Computed values

[DFT-r2SCAN] ReOsO₆ (P4/mmm): maximum on-site magnetic moment = 0.50 Bohr magnetons, energy by which FM order is favored over the best competing order = -11.5 meV per magnetic atom
[DFT-r2SCAN] Zn2PO4 (P-1): calculated energy band gap = 2.75 eV
[DFT-r2SCAN] LiTcRu2Rh2 (P-6m2): mass per unit volume = 10.40 g/cm^3, cohesion energy = 5.27 eV per atom, Fermi-level density of states = 0.90 per eV per atom
[DFT-r2SCAN] YLa₃O₄F₄ (P4̄3m): mass per unit volume = 5.92 g/cm^3, decomposition energy (negative if stable) = 70 meV/atom, cohesion energy = 6.67 eV per atom
[derived from perturbation theory for the dielectric response (r2SCAN)] indium oxyiodide (InOI) (Pmmn): in-plane birefringence = 0.358
[r2SCAN+rVV10] ScSr₂SbO₆ (Fm3̄m): frequency of the lowest Γ-point optical mode = -140 cm^-1, maximum phonon frequency ω_max at Γ (with NAC) = 834 cm^-1
[r2SCAN+rVV10] RhV₃H (Pm3̄m): atomic volume = 11.1 Å³ per atom
[r2SCAN+rVV10] NaAsSeS (Cc): net spin moment = 0.00 Bohr magnetons per atom
[r2SCAN+rVV10] titanium nitride fluoride (TiNF) (I4₁md): formation energy per atom = -2.39 eV per atom
[DFT (LDA)] Nb2CoGa8 (P4/mmm): formation energy per atom = -0.24 eV per atom
[DFT-r2SCAN] Cu₂Si₃P₅ (Cm): calculated energy band gap = 0.00 eV
[PET-OMAD] Ir₃Nb (Pm3̄m): (∂P/∂T)_V at 300 K (MLIP) = 6.36 MPa/K
[DFT-r2SCAN] TiIrGa (P-62m): net spin moment = 0.00 Bohr magnetons per atom
[DFT-PBEsol] Ni3InPbS2 (R-3m): mass per unit volume = 8.09 g/cm^3, Fermi-level density of states = 0.88 per eV per atom
[DFT-r2SCAN] Ti₃ZrH₄ (Fmmm) (remark: the magnetic order is undecided): net spin moment = 0.01 Bohr magnetons per atom
[DFT-r2SCAN] CdCa₂As₂ (Cmc2₁): conduction-band effective mass = 0.17 m₀